First-principles data

[one-shot HSE06 on r2SCAN+rVV10 orbitals and geometries] freestanding HfO2 membrane with (010) faces and 2 cation layers, derived from the polar oIII polymorph (Pca2_1), polar axis c, bare (remark: not checked against measurements): surface energy (mean of both faces) = 1.80 J/m2, energy relative to the bulk monoclinic (P21/c) phase = 1549.8 meV per cation, energy of the crystal that it was cut from relative to the bulk monoclinic (P21/c) phase = 71.9 meV per cation
[r2SCAN+rVV10//rev-vdW-DF2] dissociation of adsorbed Cu(CH3CH(CH2)CH3) into adsorbed Cu and adsorbed CH3CH(CH2)CH3 on Al-terminated θ-CuAl2(001) (remark: this method puts whole depositions too far uphill; the surface itself rearranges): reaction energy (each species adsorbed separately) = -0.14 eV
[LAK ΔSCF on r2SCAN geometries] amorphous In-Ga-Zn oxide (In:Ga:Zn = 1:3:2), O atom (neighbours Ga at 1.89 Å (which has 3 O), Zn at 2.02 Å (4 O), Zn at 2.04 Å (4 O), In at 2.26 Å (6 O); 2.75 Å from the defect) at interstitial H (charge -1; as H on metal; nearest metals Ga at 1.6 Å, Ga at 2.5 Å, Zn at 2.8 Å, Zn at 2.9 Å and Zn at 3.4 Å) (remark: not checked against measurements; a learned potential made the glass; usually not the lowest form at this charge; includes a lasting rearrangement of the glass; without the cell's charged background, about 0.2 eV higher per unit of positive charge): core-level O 1s binding-energy shift (relative to its element's mean in the defect-free film) = -0.04 eV
[rev-vdW-DF2] CH3O adsorbed on the N/Ti-terminated TiN(100) surface: net Bader charge on the adsorbate = -0.58 e, work function change on adsorption (one adsorbate per 1.07 nm²) = 0.17 eV, highest harmonic wavenumber of the adsorbate = 2933 cm-1
[r2SCAN-D4//ωB97X-D3(BJ)] electron-impact ion-pair formation from gas-phase GeHFCl2 giving GeHCl2⁺ and F⁻ (remark: not checked against measurements): thermochemical threshold energy at 0 K = 10.19 eV
[r2SCAN+rVV10//rev-vdW-DF2] SiH3OC(CH3)(CHC(CH3)(O))(ads) → SiH2OC(CH3)(CHC(CH3)(O))(ads) + H(ads) on Pt(111) (remark: the same calculation in rev-vdW-DF2 missed its lab check; a lower, chelated state may have been missed; it probably has a faster way to split; the saddle is mainly another motion than the bond's breaking; the top lies below the separated reactants or products): activation barrier from the adsorbed reactant = -0.02 eV
[RPBE on rescaled r2SCAN geometries (VASP)] silver (Fm-3m, no. 225), Sb substituting for Ag at the (111) coherent twin boundary (remark: not checked against measurements): segregation energy (on the site nearest the fault plane, negative if bound) = -0.018 eV
[scalar-relativistic CCSD(T)] isolated neutral Cu–Sb atom pair, lowest electronic state found, classical scattering by the repulsive part of the potential, by centre-of-mass energy (remark: not checked against measurements): momentum-transfer cross section (at 100 eV) = 4.36 Å², momentum-transfer cross section (at 300 eV) = 2.82 Å²
[r2SCAN+rVV10] a-SiO2, reaction Si-O + H2O → Si-OH + H-O of one molecule with one Si-O bond, at one 1.63 Å bond picked for a low transition state, with the attacked Si bonded to 4 O, and the leaving O to 2 Si at an angle of 117° to the bond, with the molecule beside it, before it reacts (remark: a learned potential made the glass): distance from the attacked Si to the leaving O = 1.63 Å, distance from the attacked Si to the molecule's O = 3.79 Å, distance from the molecule's O to the transferred H = 0.97 Å, distance from the leaving O to the transferred H = 2.43 Å
[dielectric-dependent range-separated hybrid r2SCAN] H_ad–Re_Mo complex, free-standing 2H-phase MoSe2 single layer (remark: the same atoms are lower as another defect; such values missed their lab check): transition level above valence band (+2/+1) = 0.34 eV, transition level below conduction band (+2/+1) = 2.09 eV, transition level relative to the vacuum level (+2/+1) = -5.64 eV, transition level above valence band (+1/0) = 0.82 eV, transition level below conduction band (+1/0) = 1.62 eV, transition level relative to the vacuum level (+1/0) = -5.17 eV
[CCSD(T)//ωB97X-D3(BJ)] the gas-phase dissociative ionization e⁻ + GeF(OH)3 → GeF(OH)2⁺ + OH + 2 e⁻ (remark: not checked against measurements): thermochemical threshold energy at 0 K = 12.93 eV
[PBE0-D3(BJ)] gas-phase reaction HfCl3(OMe) → HfHCl3 + HCHO: magnitude of the transition state's imaginary frequency = 287 cm-1, C-H distance in the transition state (breaking bond) = 2.327 Å, Hf-O distance in the transition state (breaking bond) = 2.299 Å, Hf-H distance in the transition state (forming bond) = 1.855 Å
[PBE0-D3(BJ)//ωB97X-D3(BJ)] gas-phase ion-pair formation e⁻ + Ga(OMe)2 → Ga(OMe)⁺ + OCH3⁻ + e⁻ (remark: not checked against measurements): thermochemical threshold energy at 0 K = 8.91 eV
[r2SCAN with semicore states] amorphous InGaZnO4, Zn atom (bonded to 5 O at 1.97 to 2.29 Å), defect-free, quenched sample 4 (remark: such values missed their lab check; a learned potential made the glass): quadrupole coupling C_Q of ⁶⁷Zn = -24.9 MHz
[ωB97M-V//ωB97X-D3(BJ)] ionizing electron–BCl3(AsH3) collision in the gas phase that yields the BCl3 cation, a neutral AsH3 fragment and 2 free electrons (remark: not checked against measurements): thermochemical threshold energy at 0 K = 11.33 eV
[RPA+rSE@PBEsol//r2SCAN+rVV10] HF on the Ge(100)-(2×1):H surface, one H on every dimer atom, coverage 0.78 per nm², intact (remark: not checked against measurements): adsorption energy (negative if bound) = -0.21 eV